At the r²SCAN level, a neutral vacant Pd site (site 4 of 5) in InPd$_{14}$Mg (space group P4/mmm) (32-atom simulation cell, with respect to the elemental phases) shows a formation energy E$_{f}$ of 1.0 eV.
According to HSE06, a neutral vacant Zn site in Zn$_{2}$Ag$_{2}$Ca (space group I4/mmm) (25-atom simulation cell, with respect to the elemental phases) (remark: doubtful: it includes the strain energy of another functional's geometry) has a formation energy E$_{f}$ of 0.6 eV.
At the PET-OMAD-S (machine-learned potential) level, a neutral vacant In site in ordered Hf$_{2}$In$_{0.5}$Ga$_{0.5}$ (space group P4/mcc) (24-atom simulation cell, with respect to the elemental phases) shows a formation energy E$_{f}$ of 1.6 eV.
According to N12, a neutral Cl interstitial in SnCdNa$_{2}$Cl$_{6}$ (space group R3) (40-atom simulation cell, with respect to the elemental phases) (remark: doubtful: it includes the strain energy of another functional's geometry) has a formation energy E$_{f}$ of 1.0 eV.
According to HSE06, a neutral vacant O site (6-fold site) in NbSr$_{6}$O$_{8}$ (space group Fm$\bar{3}$m) (30-atom simulation cell, with respect to the elemental phases) (remark: doubtful: it includes the strain energy of another functional's geometry) has a formation energy E$_{f}$ of 6.7 eV.
According to r²SCAN+rVV10, a neutral vacant Cu site in Sn$_{2}$Ni$_{3}$CuSb (space group Cm) (35-atom simulation cell, with respect to the elemental phases) has a formation energy E$_{f}$ of 0.6 eV.
At the r²SCAN level, a neutral vacant Ga site in Ga$_{2}$Sc$_{5}$N$_{7}$ (space group C2/m) (42-atom simulation cell, with respect to the elemental phases) shows a formation energy E$_{f}$ of 5.4 eV.
At the PET-OMAD-S (machine-learned potential) level, a neutral La vacancy (next to 1 La, 12 Pt and 3 Zn) in La3Pt8Zn (space group Cm) (36-atom cell, from the pure elements) shows a formation energy E$_{f}$ of 2.8 eV.
At the LDA level, a neutral vacant Ge site (next to 4 Ge) in ordered Ge$_{0.8}$Si$_{0.2}$ (space group I4$_{1}$/amd) (supercell of 50 atoms, under silicon-rich conditions) (remark: doubtful: it includes the strain energy of another functional's geometry) shows a formation energy E$_{f}$ of 2.8 eV.
At the AM05 level, a neutral Ba interstitial in SnBa$_{5}$S$_{6}$ (space group C2/m) (36-atom simulation cell, with respect to the elemental phases) (remark: doubtful: it includes the strain energy of another functional's geometry) shows a formation energy E$_{f}$ of -0.5 eV.
At the PET-OMAD-S (machine-learned potential) level, a neutral As vacancy in Al2PAs (space group C2/m) (32-atom cell, from the pure elements) shows a formation energy E$_{f}$ of 1.5 eV.
At the PET-MAD-S 1.6 (machine-learned potential) level, a neutral Ba interstitial in ordered Ba$_{0.5}$Sr$_{0.5}$Mg$_{2}$ (space group F$\bar{4}$3m) (24-atom simulation cell, with respect to the elemental phases) shows a formation energy E$_{f}$ of 2.5 eV.
According to r²SCAN, a neutral Ni-on-Fe antisite in Fe3NiSi4 (space group R3) (32-atom cell, from the pure elements) has a formation energy E$_{f}$ of -0.3 eV.
According to rev-vdW-DF2, neutral antisite Pt on the Se sublattice in PtSeTe (space group P3m1) (27-atom simulation cell, with respect to the elemental phases) (remark: doubtful) has a formation energy E$_{f}$ of 0.6 eV.
According to LDA, a neutral Cd interstitial in Cd$_{2}$GeSe$_{4}$ (space group I$\bar{4}$) (35-atom simulation cell, with respect to the elemental phases) (remark: doubtful: it includes the strain energy of another functional's geometry) has a formation energy E$_{f}$ of 0.8 eV.
According to HSE06, neutral interstitial He in VHfSi$_{2}$O$_{7}$ (space group C2) (33-atom simulation cell, with respect to the elemental phases) has a formation energy E$_{f}$ of 0.7 eV.
According to PBEsol, a neutral Sr-on-Pt antisite (site 1 of 3) in Sr2Pt4Zn3In (space group P-4m2) (30-atom cell, from the pure elements) has a formation energy E$_{f}$ of 2.2 eV.
At the PBEsol+D3(BJ) level, neutral antisite Si on the N sublattice (next to 1 Ge) in Sn$_{3}$GeSi$_{2}$N$_{8}$ (space group R3m) (28-atom simulation cell, with respect to the elemental phases) (remark: doubtful: it includes the strain energy of another functional's geometry) shows a formation energy E$_{f}$ of 6.9 eV.
According to PBEsol, a neutral vacant Ir site (site 4 of 4) in Ir$_{9}$Ta$_{2}$Zr (space group P4/mmm) (24-atom simulation cell, with respect to the elemental phases) has a formation energy E$_{f}$ of 3.2 eV.
According to PBEsol, neutral interstitial H in NiKFr$_{2}$F$_{6}$ (space group I4/mmm) (30-atom simulation cell, with respect to the elemental phases) has a formation energy E$_{f}$ of 2.2 eV.
According to r²SCAN, a neutral vacant W site (site 1 of 2) in VMoW$_{2}$Se$_{8}$ (space group Pmm2) (24-atom simulation cell, with respect to the elemental phases) (remark: doubtful: it includes the strain energy of another functional's geometry) has a formation energy E$_{f}$ of 4.9 eV.
At the r²SCAN level, a neutral Pa vacancy in PaP2 (space group P4/nmm) (24-atom cell, P-rich) shows a formation energy E$_{f}$ of 2.1 eV.
According to r²SCAN, a neutral vacant Al site (next to 6 Al, 7 Cu and 1 Ti) in Al$_{5}$Cu$_{7}$Ti (space group C2) (26-atom simulation cell, with respect to the elemental phases) has a formation energy E$_{f}$ of 2.2 eV.
According to MACE-MPA-0 (machine-learned potential), a neutral Na-on-Ti antisite in NaTi2Cl6 (space group P-31m) (27-atom cell, from the pure elements) has a formation energy E$_{f}$ of -0.9 eV.
According to BEEF-vdW, neutral antisite Sc on the Ag sublattice in AgPdPt$_{2}$Sc$_{4}$ (space group R$\bar{3}$m) (32-atom simulation cell, with respect to the elemental phases) (remark: doubtful: it includes the strain energy of another functional's geometry) has a formation energy E$_{f}$ of 1.2 eV.
According to SevenNet-l3i5 (machine-learned potential), a neutral vacant S site (site 2 of 4) in ordered In$_{1.5}$Ga$_{1.5}$S$_{4}$ (space group Imm2) (28-atom simulation cell, with respect to the elemental phases) has a formation energy E$_{f}$ of 0.9 eV.
At the r²SCAN+D3(BJ) level, a neutral Sc vacancy (site 1 of 3) in Sc5N4 (space group R-3m) (36-atom cell, N-rich) shows a formation energy E$_{f}$ of 2.5 eV.
According to PET-OMAD-S (machine-learned potential), a neutral W vacancy (next to 4 Mo and 4 W) in W2Mo (space group Cmmm) (24-atom cell, W-rich) has a formation energy E$_{f}$ of 3.4 eV.
According to r²SCAN+D3(BJ), neutral antisite Cu on the In sublattice in InCu$_{3}$Au$_{4}$ (space group C2/m) (32-atom simulation cell, with respect to the elemental phases) (remark: doubtful) has a formation energy E$_{f}$ of 0.5 eV.
At the PBEsol level, a neutral La vacancy in La2VRh3As4 (space group P-4m2) (30-atom cell, from the pure elements) shows a formation energy E$_{f}$ of 4.6 eV.
At the PET-MAD-S 1.6 (machine-learned potential) level, neutral antisite Au on the In sublattice in In$_{2}$CuAu$_{7}$Sb$_{2}$ (space group C2/m) (24-atom simulation cell, with respect to the elemental phases) shows a formation energy E$_{f}$ of 1.1 eV.
At the LDA level, a neutral vacant La site (next to 7 Ga and 4 La) in AlGa$_{3}$La$_{3}$ (space group P$\bar{1}$) (28-atom simulation cell, with respect to the elemental phases) (remark: doubtful: it includes the strain energy of another functional's geometry) shows a formation energy E$_{f}$ of 3.0 eV.